DFT results

## single interstitial Co atom in a-Zr₂Al₂O₇, mean over cells' lowest sites
r²SCAN+rVV10 on r²SCAN geometries results
remark: not checked against measurements; a learned potential made the glass; charge or spin leaves the guest in some cells
transition level above valence band (+1/0): 3.52 eV
transition level above valence band (0/-1): 3.58 eV

## N on O's site in amorphous In-Ga-Zn oxide (In:Ga:Zn = 2:2:1), at an O site originally bonded to Ga at 1.86 Å, Ga at 1.92 Å, In at 2.17 Å
DFT-HSE06 results
remark: a learned potential made the glass; not checked against measurements, and a related check on crystals missed; one site in one model
transition level above valence band (+1/-1): 1.55 eV

## α-quartz SiO2 (P3221), Hf on Si's site next to Zr on Si's site, in its lowest form at each charge
DD-r²SCAN results
remark: the pair may not be bound; not checked against measurements
transition level above valence band (+1/0): 2.57 eV

## 4H-carborundum (P6₃mc), (Cᵢ + Fᵢ) complex, in its lowest form at each charge
DD-r²SCAN results
remark: the spin is unsure; not checked against measurements
transition level above valence band (-1/-2): 2.69 eV
pressure coefficient of the transition level's height above the valence band (-1/-2): 4 meV/GPa
pressure coefficient of the transition level's depth below the conduction band (-1/-2): -1 meV/GPa

## boron nitride (F4̄3m), (Mg(B) + Hᵢ) complex, in its lowest form at each charge
DD-r²SCAN results
remark: not checked against measurements
transition level above valence band (+1/0): 0.30 eV
pressure coefficient of the transition level's height above the valence band (+1/0): -1 meV/GPa
pressure coefficient of the transition level's depth below the conduction band (+1/0): 4 meV/GPa

## amorphous BN (sp²-bonded) containing one interstitial Ir atom, mean over cells' lowest sites
HSE06 on r²SCAN geometries results
remark: not checked against measurements; the glass is a bond-switching model; the guest binds to a flaw of the glass in some cells; an electronic state is unsure
transition level above valence band (+2/+1): 0.65 eV

## Mg₃CdTe₄ (P4̄3m), point defect Nᵢ, an ordered alloy
r²SCAN+rVV10 with HSE06 band edges results
remark: a lower state may be missing; spin-orbit coupling matters here, and is left out; a charge may not be stable; an unsure finite-size correction; the host's gap may be too narrow
transition level above valence band (-1/-3): 2.65 eV
transition level below conduction band (-1/-3): 0.11 eV

## zircon-type ZrSiO₄, (F(O) + V(Si)) complex, in its lowest form at each charge
DFT-r2SCAN results
remark: not checked against measurements
transition level above valence band (0/-3): 1.77 eV
pressure coefficient of the transition level's height above the valence band (0/-3): 14 meV/GPa
pressure coefficient of the transition level's depth below the conduction band (0/-3): 13 meV/GPa

## gallium monophosphide, point defect Cr(Ga), in its lowest form at each charge
DFT-HSE06 results
remark: not checked against measurements
transition level above valence band (+1/0): 0.28 eV
pressure coefficient of the transition level's height above the valence band (+1/0): 2 meV/GPa
pressure coefficient of the transition level's depth below the conduction band (+1/0): -22 meV/GPa
experimental value: GaP (F-43m): defect level above the valence band = 0.5 eV (for Cr, donor (0/+), substitutional on cation site)

## Zn₄SeS₃ (P4̄3m), point defect Cu(Zn), an ordered alloy
DFT-HSE06 results
remark: less sure for a partly filled d or f shell; the host's gap may be too narrow; this method missed its lab check
transition level above valence band (0/-1): 0.96 eV
transition level below conduction band (0/-1): 2.07 eV

## MgZn7Se8 (F-43m), Fe on Zn's site, an ordered alloy, on the 24g site with 4 Se neighbours at a mean 2.46 Å
DD-RSH-CAM results
remark: less sure for a partly filled d or f shell; this method missed its lab check
transition level above valence band (+1/0): 0.65 eV
transition level below conduction band (+1/0): 2.55 eV

## lead zirconate titanate 50/50 (R3m), point defect Ru(Zr)
DFT-HSE06 results
remark: less sure for a partly filled d or f shell; the host's gap is unsure
transition level above valence band (+1/0): 1.55 eV
transition level below conduction band (+1/0): 2.37 eV
transition level above valence band (0/-1): 2.05 eV
transition level below conduction band (0/-1): 1.86 eV
transition level above valence band (-1/-2): 2.35 eV
transition level below conduction band (-1/-2): 1.57 eV

## wurtzite AlN (P63mc), Ge on Al's site next to Zn on Al's site, in its lowest form at each charge
DD-r²SCAN results
remark: the pair may not be bound; not checked against measurements
transition level above valence band (0/-2): 5.82 eV
pressure coefficient of the transition level's height above the valence band (0/-2): 29 meV/GPa
pressure coefficient of the transition level's depth below the conduction band (0/-2): 14 meV/GPa

## gallium mononitride, (Cd(Ga) + Cd(Ga)) complex, in its lowest form at each charge
DFT-HSE06 results
remark: not checked against measurements
transition level above valence band (0/-1): 0.46 eV
pressure coefficient of the transition level's height above the valence band (0/-1): 1 meV/GPa
pressure coefficient of the transition level's depth below the conduction band (0/-1): 37 meV/GPa

## cubic yttrium sesquioxide (Ia3̄), (Ca(Y) + Ge(Y)) complex, in its lowest form at each charge
DD-r²SCAN results
remark: not checked against measurements
transition level above valence band (+2/+1): 1.28 eV
pressure coefficient of the transition level's height above the valence band (+2/+1): -22 meV/GPa
pressure coefficient of the transition level's depth below the conduction band (+2/+1): 51 meV/GPa

## single interstitial Ta atom in a-Si₂N₂O, mean over cells' lowest sites
HSE06 on r²SCAN geometries results
remark: not checked against measurements; a learned potential made the glass; the guest binds to a flaw of the glass in some cells
transition level above valence band (+3/+2): 0.75 eV
transition level above valence band (+2/+1): 1.34 eV
transition level above valence band (+1/0): 2.58 eV

## Ge₄SeS₃ (P1̄), point defect Si(Se), an ordered alloy
r²SCAN+rVV10 with HSE06 band edges results
remark: a charge may not be stable
transition level above valence band (+4/+2): 0.06 eV
transition level below conduction band (+4/+2): 1.56 eV
transition level above valence band (+2/+1): 0.20 eV
transition level below conduction band (+2/+1): 1.42 eV
transition level above valence band (+1/0): 0.32 eV
transition level below conduction band (+1/0): 1.30 eV

## beta-Si3N4 (P63/m), Ge on Si's site next to P on Si's site, net spin 1 μB at charge 0 and 0 μB at charge -1, in a metastable form at charge -1
DFT-r2SCAN results
remark: one charge is never the lowest (negative U); this method missed its lab check
transition level above valence band (0/-1): 3.69 eV
transition level below conduction band (0/-1): 1.30 eV

## interstitial Ag in fluorinated silica glass (SiOF) containing 7% F, mean over cells' lowest sites
PBEsol on r²SCAN geometries results
remark: not checked against measurements; the glass is a bond-switching model
transition level above valence band (+1/0): 3.78 eV
transition level above valence band (0/-1): 4.61 eV

## rhombohedral LaAlO3 (R-3c), W on La's site
DFT-HSE06 results
remark: spin-orbit coupling matters here, and is left out; less sure for a partly filled d or f shell; r2SCAN misplaces the host's 4f levels; the host's gap may be too narrow
transition level above valence band (+3/+1): 2.53 eV
transition level below conduction band (+3/+1): 2.95 eV
transition level above valence band (+1/0): 3.91 eV
transition level below conduction band (+1/0): 1.57 eV
transition level above valence band (0/-1): 4.88 eV
transition level below conduction band (0/-1): 0.60 eV

## cubic diamond (carbon), (Mg(C) + S(C)) complex, in its lowest form at each charge
DFT-r2SCAN results
remark: the spin is unsure; one charge would lose its carrier to a band
transition level above valence band (+2/+1): -0.26 eV
pressure coefficient of the transition level's height above the valence band (+2/+1): -8 meV/GPa
pressure coefficient of the transition level's depth below the conduction band (+2/+1): 13 meV/GPa

## single interstitial Ba atom in a-Si₂N₂O, mean over cells' lowest sites
DFT-r2SCAN results
remark: not checked against measurements; a learned potential made the glass; the guest binds to a flaw of the glass in some cells; a charge between them is left out, as it didn't stay on the guest
transition level above valence band (+2/0): 1.68 eV

## β-gallium sesquioxide (C2/m), point defect Se(O), on the O site with 4 Ga neighbours at a mean 2.01 Å, net spin 1 μB at charge +5 and 0 μB at charge +4
DFT-HSE06 results
remark: it has rearranged away from the named sites; one charge is never the lowest (negative U); an unsure charge correction
transition level above valence band (+5/+4): 0.56 eV
transition level below conduction band (+5/+4): 3.65 eV

## zinc monoselenide, point defect Ag(Zn), in its lowest form at each charge
DFT-HSE06 results
remark: not checked against measurements
transition level above valence band (0/-1): 0.38 eV
pressure coefficient of the transition level's height above the valence band (0/-1): 4 meV/GPa
pressure coefficient of the transition level's depth below the conduction band (0/-1): 68 meV/GPa
experimental value: ZnSe (F-43m): defect level above the valence band = 0.5 eV (single crystal, for Ag, acceptor, Ag-implanted, depth from TSC peak temperature, TSC and photoluminescence)